[PBEsol] cubic Pd6Ag2B [Fm-3m], (111) facet, 9.3 Å thick layer: N(E) within ~0.2 eV of EF = 0.465 states/eV per atom
[PBEsol] rhombohedral La2GaTe [R-3m]: N(E) within ~0.2 eV of EF = 0.678 states/eV per atom, avg. Fermi velocity vF = 3.377 10⁵ m/s, shear modulus (VRH average) = 21.71 GPa, Young's modulus (Voigt–Reuss–Hill average) = 57.55 GPa, c11 = 81.45 GPa, c12 = 30.88 GPa
[LDA] Ru3Pt2Ag [Cm], (010) surface, 8.1 Å film: N(E) within ~0.2 eV of EF = 1.377 states/eV per atom
[r2SCAN+SOC] tetragonal TaMo [P4/nmm], (100) facet, 8.0 Å thick layer: N(E) within ~0.2 eV of EF = 0.895 states/eV per atom
[LDA] Ir2In3, (0001) slab, ~11 Å thick: N(E) within ~0.2 eV of EF = 0.552 states/eV per atom
[PBEsol] tetragonal V4Ru3Co [P4/mmm], (110) facet, 10.5 Å thick layer: N(E) within ~0.2 eV of EF = 1.114 states/eV per atom, spin polarization near the Fermi level = 1.18 %, maximum spin magnetic moment on a single atom = 0.627 μ_B
[WC] monoclinic MgCu5 [C2/m], (100) facet, 3.9 Å thick layer: N(E) within ~0.2 eV of EF = 0.329 states/eV per atom
[r2SCAN] tetragonal CaPd2Zn2 [I4/mmm], (100) facet, 6.1 Å thick layer (remark: doubtful): N(E) within ~0.2 eV of EF = 0.372 states/eV per atom